Calculated properties

Within GGA-PBEsol, one adsorbed Zr atom on an Mg(0001) substrate (remark: the same calculation in r2SCAN+rVV10 missed its lab check on metal adatoms) is found to have an Eb of the adatom relative to the free atom (negative = bound) of -3.252 eV.

A pair made of a Zn-site vacancy and N on the O site in wurtzite zinc(II) oxide (charge -2, Cs symmetry, local vibrational mode: the 2nd highest of 3, mainly a stretch of Zn-N) was studied in r²SCAN (remark: its lab check passed, but had no case like this), where its harmonic ¹⁴N → ¹⁵N isotope shift for the defect N atom equals -18.4 cm^-1.

One CO2 molecule in boron-doped amorphous silica (4 B per 15 Si, Si30B8O72 supercell) (at one cell's bottleneck, in a ring of 9 Si, 1 B and 10 O atoms, centred 1.81 Å from the nearest atom of the undisturbed glass, closest contact C to O 2.49 Å) was studied in transition-state theory on r²SCAN+rVV10 (remark: not checked against measurements; the glass is a bond-switching model; uncertain by an order of magnitude or more; a real film may be far more permeable), where its decimal logarithm of the permeability P (mol m⁻¹ s⁻¹ Pa⁻¹) of that simulation cell in the dilute-gas limit at 200 °C equals -21.5, its decimal logarithm of the permeability P (mol m⁻¹ s⁻¹ Pa⁻¹) of that simulation cell in the dilute-gas limit at 400 °C equals -19.6 and its decimal logarithm of the permeability P (mol m⁻¹ s⁻¹ Pa⁻¹) of that simulation cell in the dilute-gas limit at 900 °C equals -17.5.

Within r²SCAN on HSE06 geometries, Ru on Ti's site in rutile TiO2 (P42/mnm) (charge +2, spin 1, about C2 symmetry, nucleus: O with 3 Ti at 1.93 to 1.99 Å, 3.98 Å from the atom with the most spin, mean of 2 alike) is found to have a nuclear quadrupole coupling constant of ¹⁷O of 1.36 MHz and an integrated spin magnetization in the atom's Voronoi volume of 0.005 electrons.

Within r²SCAN, a free-standing [010] NW (diameter 0.93 nm) of Ru2Si (Pnma, orthorhombic) (21 atoms per unit cell, composition Ru14Si7) (remark: this method missed its lab check on elements' work functions; magnetic here, unlike the bulk, perhaps spuriously) is found to have a Φ of 4.50 eV.

An ordered monolayer of the phosphonic acid C18H39O3P (R-PO(OH)2 → RPO3* + H2, R = octadecyl) on clean gold (111) surface (molecular coverage 3.92 nm⁻², 2 per periodic cell) was studied in BEEF-vdW on rev-vdW-DF2 geometries (remark: not checked against measurements; without the herringbone reconstruction), where its average reaction energy per adsorbate (uncoated surface and gas as reference, negative = favourable) equals 0.52 eV and its Φ_bare equals 5.39 eV.

An O atom (bonded to 3 Zr at 2.03 to 2.35 Å; 3.6 Å from the defect's centre; 1.7 Å into the amorphous ZrO2 from the interface) at interstitial H (charge -1; 4.0 Å into the amorphous ZrO2 from the interface) in a stack of amorphous ZrO2 on amorphous Al2O3 was studied in PBEsol ΔSCF on HSE06 geometries (remark: atoms' shifts narrowly missed their lab check; one small model of the interface; includes a wider rearrangement of the stack), where its O 1s core-level shift with respect to the mean binding energy in the interior of a-ZrO2 without the defect equals -0.65 eV, its initial-state O 1s CLS vs. the mean line of the defect-free a-ZrO2 interior equals -0.62 eV and its screening contribution to the O 1s binding-energy shift with respect to the average inside the a-ZrO2 without the defect equals -0.03 eV.

A pair made of an O self-interstitial and Nb on the Zr site in monoclinic zirconium dioxide (charge 0, spin 1/2, about C1 symmetry, nucleus: Zr with 8 O at 2.05 to 2.38 Å, 2.19 Å from the atom with the most spin) was studied in HSE (remark: this charge is never the stable one; the isotropic part is numerically unsure by about 3 MHz; the isotropic part lacks core polarization), where its zirconium-91 principal hyperfine coupling (smallest in magnitude) equals 11.3 MHz, its intermediate-magnitude principal value of the ⁹¹Zr hyperfine tensor equals 12.3 MHz and its zirconium-91 principal hyperfine coupling (largest in magnitude) equals 13.3 MHz.

Within r²SCAN with HSE06 band edges, Bi on the Ca site in fluorite calcium fluoride is found to have a ZPL energy for hole capture by the -1 charge state of 7.01 eV, a structural relaxation energy after a defect of charge -1 captures a hole of 1.97 eV and a FWHM at room temperature of the luminescence from hole capture by a centre of charge -1 of 0.80 eV.

Within transition-state theory with Eckart tunneling on r²SCAN-D4//ωB97X-D3(BJ), the gas-phase protolysis TiCpCl3 + N2H4 → Ti(NH2NH)Cl3 + CpH (remark: the same calculation in ωB97M-V missed its lab check on rates) is found to have a log₁₀[k∞(100 °C)/(cm³ molec⁻¹ s⁻¹)] of -24.8, a log₁₀[k∞(200 °C)/(cm³ molec⁻¹ s⁻¹)] of -23.0, a log₁₀[k∞(300 °C)/(cm³ molec⁻¹ s⁻¹)] of -21.7 and a log₁₀[k∞(400 °C)/(cm³ molec⁻¹ s⁻¹)] of -20.7.

Within RPBE//rev-vdW-DF2, the reaction Ni(CH2CHCH2)2* + H* → Ni(CH2CHCH2)* + CH3CHCH2* on Ni-terminated δ-Ni2Si(100) (axes b < a < c) precovered with 7.6 H per nm² (in-plane cell area 1.05 nm²) (remark: the layer rearranges into a higher form than its reference, and a lower one may exist) is found to have an activation barrier with respect to the separately adsorbed reactants of 0.80 eV.

Pt-site Nb impurity at the 60° dislocation (b = 1/2⟨110⟩) in platinum (Fm-3m, cubic) (b = 1/2⟨110⟩, line direction ⟨110⟩, slip plane (111), defect spacing of 8.3 Å along the line) was studied in GGA-PBEsol, where its Nb nearest-neighbour distance at the dislocation core equals 2.68 Å, its net charge of Nb at the dislocation core from Löwdin population analysis equals 0.26 e, its distance from the dislocation core center to the most stable site equals 4.8 Å and its Voronoi excess volume of its most favourable core site before segregation equals 2.7 %.